antimonselite (antimony(III) selenide), S on the Se site (S_Se), on the 4c site with 3 Sb neighbours at a mean 2.76 Å, in the growth that favours it most, with chemical potentials relative to the elements of -0.53 eV for S and -0.48 eV for Se
functional: r2SCAN+rVV10 with HSE06 band edges
remark: not checked against measurements
formation energy at the VBM for charge state +2: -0.01 eV
formation energy at the VBM for charge state 0: 0.04 eV
defect formation energy at mid-gap: 0.04 eV

additional O atom in a-Cu₅₀Zr₅₀, in one cell, at the most stable site, with nearby atoms Zr 2.26, Zr 2.26, Zr 2.30, Zr 2.34, Zr 2.37, Zr 2.40 Å away, without zero-point energy
functional: RPBE on rescaled r2SCAN geometries
remark: not checked against measurements; a site's energy may be too low, if the glass itself settled; a most stable site has a host atom moved to another place, and a lower one may have been missed; a learned potential made the glass
E_sol (most stable site, per atom, vs. triplet O₂ gas): -4.94 eV

bare monoclinic HfO2(001), etch step SF4(g) → F (on 1 Hf) + F (on 2 Hf) + SF2 (on 1 O), with the surface's Hf-O parted (SF4 breaking its S-F bond), 1.06 nm² cell
functional: ωB97M-V//r2SCAN+rVV10
remark: not checked against measurements; the surface is metastable, as it has a lower form
reaction energy referenced to the separated reactants: -5.06 eV

Ge(111), with one H on each top Ge atom, etch step (*Ge)3GeH + I(g) → (*Ge)3Ge• + HI(g) (I• taking H), 1.25 nm² cell
functional: rev-vdW-DF2//r2SCAN+rVV10
remark: not checked against measurements; without the halogen atom's spin-orbit coupling
initial-state adsorption energy E_ad (negative for binding): -0.78 eV
E_rxn (non-interacting products minus non-interacting reactants): -0.36 eV

bare TiN(100), I atom (in I3Si; bonded to Si, and to Ti of the surface; one of 2 alike) of reacted SiI4 (split into I3Si (on Ti) and I (on Ti)), coverage 0.86 per nm²
functional: PBEsol ΔSCF on r2SCAN+rVV10 geometries
remark: its lab check passed, but had no case like this; other products may be lower
binding energy of the I 3d5/2 photoemission line (zero at the Fermi level, calibrated using one measured line): 620.18 eV

amorphous oxide of Ga and Zn in the atomic ratio 1:2, O atom (bonded to 1 Ga and 3 Zn at 1.93 to 2.04 Å), defect-free, quenched sample 6
functional: HSE06 on r2SCAN geometries
remark: such values missed their lab check; a learned potential made the glass
¹⁷O QCC (C_Q): 1.37 MHz

aqueous [Ce(C3H6NO3)(H2O)6]²⁺, capped square antiprismatic, doublet, ligand bound by 1 alcohol OH, 1 amine N and 1 carboxyl O, protonated at coordinated alcohol O; ligand, in any protonation state: L-serinate
functional: ωB97M-V/SMD//B3LYP-D4 with no outer waters
Ce IAO atomic charge: 1.43 e
intrinsic atomic orbital charge on the L-serinate ligand: -0.38 e
average H2O ligand charge (IAO): 0.16 e
max q_IAO(H): 0.427 e
unpaired spin population on the Ce atom: 1.01

gas-phase protolysis TiCpCl3 + HBr → TiCpBrCl2 + HCl
functional: r2SCAN-D4//ωB97X-D3(BJ)
remark: the same calculation in ωB97M-V missed its lab check on activation energies
298 K activation enthalpy for the singlet channel measured from the separated-reactant asymptote: 40.9 kJ/mol

amorphous In-Ga-Zn oxide (In:Ga:Zn = 1:4:1), 12 Zn atoms, defect-free, quenched sample 8
functional: HSE06 on r2SCAN geometries
remark: such values missed their lab check; a learned potential made the glass
average magnitude of the ⁶⁷Zn quadrupole coupling constant C_Q over all Zn atoms: 25.1 MHz
mean absolute ⁶⁷Zn quadrupolar coupling constant C_Q over the 8 sites coordinated by 4 O atoms: 24.1 MHz
mean absolute ⁶⁷Zn quadrupolar coupling constant C_Q over the 4 sites coordinated by 5 O atoms: 27.0 MHz

α-cristobalite SiO2(101) with 4.9 single silanols per nm², band of the bend of OH bonded to Si (mixed with the motion of the slab's own bonds; the lower in wavenumber of 2 such; one mode per cell) at the reacting site after the step O-HfCl3* + N2H4 → O-HfCl2(NHNH2)* + HCl (earlier: HfCl4 binds at O-H and loses Cl as HCl), 1.6 nm² cell
functional: rev-vdW-DF2
remark: such values missed their lab check in r2SCAN+rVV10; the product may have lower forms; less sure, as it couples to atoms that were held
harmonic frequency ω: 848 cm-1

(001)-oriented polar orthorhombic Hf₀.₅Zr₀.₅O₂ (space group Pca2_1) between short-circuited titanium-terminated TiN(111) electrodes, 8 cation planes thick, ordered alloy, rock-salt TiN strained to fit the film, abrupt single-domain model, polarization counted from cubic fluorite, with Sc in place of all the outermost cations and 1/2 O removed for each outermost cation at its top interface, polarized toward the top interface
functional: TASK on r2SCAN+rVV10 geometries
remark: not checked against measurements; the film became distorted at an interface
out-of-plane electric field in the film (negative when opposite to the polarization): -3.5 MV/cm

uncovered (111) face of rhodium, intact adsorbed GaCl3, coverage 1.01 per nm²
functional: r2SCAN on r2SCAN+rVV10 geometries
remark: at best metastable, as a reacted form is lower
electron work function (EWF) with adsorbate: 5.84 eV

near-interface O vacancy in Al₂SiO₅/GaN(0001), 2.6 Å into the amorphous Al2SiO5 from interface 1, the Ga face, (0001), of GaN against Al2SiO5, at a site bonded to 2 Si, Fermi level at the VBM of GaN, against O2 molecules
functional: DFT (r2SCAN)
remark: one site in one model; not converged with the cell's size; not checked against measurements
formation energy (q = +1): 4.03 eV

gas-phase dissociative ionization e⁻ + Al(OH)(Me-amd)2 → Al(OH)(Me-amd)⁺ + Me-amd + 2 e⁻, Me-amd: N,N'-dimethylacetamidinato
functional: PBE0-D3(BJ)//ωB97X-D3(BJ)
remark: not checked against measurements
thermochemical threshold at 0 K: 9.80 eV

NbC (Fm-3m), Os on C's site, rich limits set by the pure elements or spontaneous vacancies, ignoring other compounds
functional: optB86b-vdW on r2SCAN geometries
remark: not checked against measurements
solution energy of Os under Nb-rich conditions, relative to bulk Os: 5.95 eV
solution energy of Os under C-rich conditions, relative to bulk Os: 6.08 eV

cubic yttrium(III) oxide (Ia3̄), N–Si complex (N_O–Si_Y), charge -2, C1 symmetry, local vibrational mode: the 3rd highest of 3, mainly a stretch of O-Si
functional: PBEsol at r2SCAN's lattice
remark: its lab check passed, but had no case like this
harmonic frequency ω: 636 cm-1

pentatitanium trisilicide (P6₃/mcm), diffusion of interstitial H
functional: r2SCAN+rVV10 on rescaled r2SCAN geometries
remark: not checked against measurements
classical migration barrier in the [001] direction (no zero-point correction): 0.42 eV
diffusion barrier along [001] with r2SCAN zero-point correction: 0.47 eV

bare Mo(110), Si atom (in C8H20N2Si; bonded to H and 2 N, and to 2 Mo of the surface) of reacted SiH2(NEt2)2 (split into C8H21N2Si (on Mo) and H (on Mo)), coverage 0.65 per nm²
functional: RPBE ΔSCF on r2SCAN+rVV10 geometries
remark: its lab check passed, but had no case like this; other products may be lower
binding energy of the Si 2p3/2 photoemission line (zero at the Fermi level, calibrated using one measured line): 100.58 eV

exchange reaction SnHCl(g) + AlH₃(g) → SnH₂(g) + AlH₂Cl(g)
functional: PBE0-D3(BJ)//ωB97X-D3(BJ)
remark: not checked against measurements
Δ_rH(298 K): -26.2 kJ/mol

SrTiO₃ with an amorphous structure, reaction Sr-O + NH3 → Sr-NH2 + H-O of one molecule with one Sr-O bond, at the bond with the lowest transition state found
functional: PBE0-D3(BJ) on r2SCAN+rVV10 geometries
remark: barely checked against measurements; a learned potential made the glass; probably about 0.2 eV too low, to judge by coupled cluster on molecules; the search is unsure in glasses with a metal; the attacked bond doesn't fully break
E_act with respect to the molecule's most favorable state next to the bond: 0.53 eV

OsAl (Pm3̄m), solute In atoms, rich limits set by the pure elements or spontaneous vacancies, ignoring other compounds
functional: RPBE on r2SCAN geometries
remark: the same calculation in r2SCAN missed its lab check; this route is in doubt
equilibrium activation energy Q for diffusion via Os vacancies in the Os-rich limit, measured from its lowest-energy site: 3.89 eV
equilibrium activation energy for diffusion by the Al vacancy mechanism, relative to its most stable site (Os-rich limit): 5.95 eV
equilibrium activation energy for diffusion by the Os vacancy mechanism, relative to its most stable site (Al-rich limit): 3.17 eV
equilibrium activation energy Q for diffusion via Al vacancies in the Al-rich limit, measured from its lowest-energy site: 8.13 eV

added Cr atom in a-SiN:H (H content 20 at.%), charge 0, mean over cells
functional: r2SCAN+rVV10 on r2SCAN geometries
remark: not checked against measurements; the glass is a bond-switching model; a lower path may be missing; the guest binds to a flaw of the glass in some cells
energy barrier to migrate 10 Å from the most stable site: 2.66 eV

Al₃Ir (P6₃/mmc), suspended (101̄0)-oriented film, 1.2 nm in thickness,, 10 atomic layers, both faces Al-terminated
functional: PBEsol on rescaled r2SCAN geometries
remark: this method missed its lab check on elements' work functions; partly reconstructed from the ideal cut
work function: 4.18 eV

iridium monosilicide (Pnma), diffusion of interstitial Cu, axes b < a < c
functional: optB86b-vdW on r2SCAN geometries
remark: not checked against measurements
migration energy along [010]: 1.09 eV
migration energy in the (100) plane: 1.53 eV
barrier to long-range 3D migration: 1.56 eV
solution energy at the highest saddle point, relative to bulk Cu: 2.62 eV

exchange reaction In(CH₃)₃(g) + SiCl(CH₃)₃(g) → In(CH₃)₂Cl(g) + Si(CH₃)₄(g)
functional: transition-state theory with Eckart tunneling on PW6B95-D3(BJ)//ωB97X-D3(BJ)
remark: not checked against measurements
log10 rate constant (cm3 molecule-1 s-1, 100 °C, high-P limit): -33.1
log10 rate constant (cm3 molecule-1 s-1, 200 °C, high-P limit): -29.5
log10 rate constant (cm3 molecule-1 s-1, 300 °C, high-P limit): -27.1
log10 rate constant (cm3 molecule-1 s-1, 400 °C, high-P limit): -25.4

gaseous SiF2ClBr, name: bromochlorodifluorosilane
functional: binary-encounter-Bethe (BEB) theory on Hartree-Fock orbitals with an ωB97M-V threshold
remark: this method missed its lab check
maximum total electron-impact ionization cross section: 10.1 Å²

isolated Al₂O₃(100) slab of 6 cation layers built from the θ phase (C2/m), indexed on a 11.8 × 2.9 × 5.6 Å cell, 2×1 cell, with 1 × (3 O replaced by 2 N) on each face per 33 Å² cell
functional: one-shot HSE06 on r2SCAN+rVV10 orbitals and geometries
remark: not checked against measurements
surface energy per unit area (mean of both faces, relative to the crystal and free NH3 and H2O at 0 K): 4.11 J m-2
ΔE vs. bulk α (corundum, R3̄c) and free NH₃, H₂O, 0 K: 741.8 meV per cation
energy of the parent crystal relative to bulk α (corundum, R3̄c): 45.1 meV per cation
reaction energy per 3 O replaced by 2 N in the bare film, consuming NH₃ and releasing H₂O (negative if favorable): 6.986 eV
IE shift vs. bare film (from bulk E_v, avg. of both faces): 1.71 eV

amorphous In-Ga-Zn oxide (In:Ga:Zn = 1:3:2), O atom (bonded to 2 Ga and 2 Zn; 3.50 Å from the defect) at interstitial H (charge +1; as a hydroxyl; nearest metals Zn at 2.2 Å, Zn at 2.4 Å, In at 2.6 Å, Zn at 2.6 Å and Ga at 2.9 Å)
functional: DFT (r2SCAN)
remark: such values missed their lab check; a learned potential made the glass
¹⁷O QCC (C_Q): -2.10 MHz
electric-field-gradient (EFG) asymmetry η: 0.62

amorphous indium gallium zinc oxide with an atomic ratio of In:Ga:Zn = 2:1:1, In atom (bonded to 5 O; to 6 O without the defect; 2.42 Å from the defect) at an O vacancy (charge +2; the missing O was bonded to 3 In and 1 Zn; nearest metals In at 2.2 Å, In at 2.4 Å, In at 2.4 Å, Zn at 2.9 Å and Ga at 3.5 Å)
functional: HSE06 on r2SCAN geometries
remark: such values missed their lab check, which had only other elements; a learned potential made the glass; includes a lasting rearrangement of the glass
¹¹⁵In NQCC (C_Q): 291 MHz

hafnium disulphide (P3̄m1), 1T polytype, in tension along [10-10], other stresses relaxed
functional: r2SCAN+rVV10
minimum acoustic wave modulus ρv_min² (12.5% strain in tension): 6.7 GPa

rutile GeO2 (P42/mnm), Al on Ge's site next to a vacancy of O, charge 0, spin 1/2, about C2v symmetry, nucleus: O with 3 Ge at 1.87 to 1.91 Å, 1.88 Å from the atom with the most spin, mean of 2 alike
functional: hybrid DFT (HSE06)
remark: this charge is never the stable one
l = 1 component of the spin population in the atom's PAW sphere: 0.019 electrons

Si(100)-(2×1):H (one H per dimer atom), reaction Si-H* + BEt3 → Si-BEt2* + C2H6 (ligand exchange on a hydrogen-ended surface), 1.18 nm² cell
functional: r2SCAN+rVV10
remark: its k-points omit Γ, so the gap may be too wide
E_HOMO (slab, vs. vacuum, before reaction): -5.25 eV
slab LUMO energy relative to vacuum before the reaction step: -3.56 eV
post-reaction HOMO level of the slab relative to E_vac (any gaseous by-product removed): -4.95 eV